Computed values

crystal, case, functional, remark, result
amorphous La2O3, Lu on La's site, HSE06, this method failed its lab check; a learned potential made the glass, "standard deviation of the thermodynamic transition level ε(+1/0) with respect to the VBM, over sites 0.35 eV"
amorphous TiO2, Ti vacancy, HSE06, this method failed its lab check; a learned potential made the glass, "standard deviation of the thermodynamic transition level ε(-2/-3) with respect to the VBM, over sites 0.33 eV; standard deviation of the thermodynamic transition level ε(-3/-4) with respect to the VBM, over sites 0.33 eV; standard deviation of the thermodynamic transition level ε(-2/-4) with respect to the VBM, over sites 0.24 eV"
"amorphous lanthanum-aluminum-oxygen (20 at.% La, 20 at.% Al and 60 at.% O)", Fe_Al center, HSE06, this method failed its lab check; a learned potential made the glass, "standard deviation of the thermodynamic transition level ε(+1/0) with respect to the VBM, over sites 0.28 eV; standard deviation of the thermodynamic transition level ε(0/-1) with respect to the VBM, over sites 0.22 eV; standard deviation of the thermodynamic transition level ε(-1/-2) with respect to the VBM, over sites 0.28 eV"
amorphous aluminum-oxygen (40 at.% Al and 60 at.% O), F_O center, HSE06, this method failed its lab check; a learned potential made the glass; the carrier often lies away from the defect, "standard deviation of the thermodynamic transition level ε(0/-1) with respect to the VBM, over sites 0.69 eV; standard deviation of the thermodynamic transition level ε(+1/-1) with respect to the VBM, over sites 0.46 eV"